Calculated properties

| compound | space group | system | theory | remark | hole mass (harmonic mean over directions) [m_e] |
|---|---|---|---|---|---|
| HgN2 | C2/m | at 0.5 GPa | PBEsol | doubtful: the gap is so narrow that the bands may be inverted | 0.379 |